Simulation summary

DFT (r2SCAN) predicts that a Ga_Sn center (site 1 of 2) in AuSn₂ [No. 61] (1 out of 16) (remark: doubtful: the average over energy may be far from the value at the Fermi level itself, and can even change the other way) has a density of electronic states g(E) within roughly 0.4 eV on either side of the Fermi level of 0.325 states/eV per atom.
optB86b-vdW gives MoVS4 [P-3m1] a density of electronic states g(E) within roughly 0.4 eV on either side of the Fermi level of 0.301 states/eV per atom, a spin polarization near E_F of -15.23 % and a maximum local spin moment of 0.659 μB.
GFN1-xTB (tight binding) predicts that Si₂CGe [No. 156] has a density of electronic states g(E) within roughly 0.4 eV on either side of the Fermi level of 0.074 states/eV per atom.
DFT (LDA) predicts that a neutral Hᵢ center in α-germanium (32 atoms per supercell) (remark: doubtful) has a density of electronic states g(E) within roughly 0.4 eV on either side of the Fermi level of 0.121 states/eV per atom.
PBE+D3(BJ) predicts that Sc substituting for Zr (site 1 of 2) in Hf3Zr2S5Te5 [P3m1] (25% Sc) has a density of electronic states g(E) within roughly 0.4 eV on either side of the Fermi level of 0.271 states/eV per atom.
rev-vdW-DF2 predicts that ZrWSe₂Te₂ [No. 156] has a density of electronic states g(E) within roughly 0.4 eV on either side of the Fermi level of 0.459 states/eV per atom.
DFT-PBEsol gives a Ga_Ge center in MoGeSi [No. 107] (1 out of 9) (remark: doubtful) a density of electronic states g(E) within roughly 0.4 eV on either side of the Fermi level of 0.204 states/eV per atom.
DFT-PBEsol predicts that a neutral Pt_Zr center in ZrPtSi₂ [No. 26] (32 atoms per supercell) has a density of electronic states g(E) within roughly 0.4 eV on either side of the Fermi level of 0.424 states/eV per atom.